Calculated properties

Compound & Case & Functional & Remark & net Co gain per ALD cycle at a substrate temperature of 100 °C [atoms/nm²] & net Si gain per ALD cycle at a substrate temperature of 100 °C [atoms/nm²] \\
\hline
thermal atomic layer deposition of CoSi$_2$ on the Co/Si-terminated CoSi$_2$(110) surface using Co(Me-amd)_2, followed by SiH$_4$ and then H$_2$ & doses: 10 Pa for 2 s then 100 Pa for 10 s then 100 Pa for 10 s, with 5 s purges, Me-amd: N,N'-dimethylacetamidinate & a mean-field microkinetic model on optB88-vdW//rev-vdW-DF2 (worse than guessing on published processes) & this model missed its lab check; the model has no sink for the precursor's carbon, so any that stays limits growth; no growth of CoSi2, with solid Si3N4 favoured; that may be false, as this functional puts deposition too far uphill & 0.0099 & 0.020 \\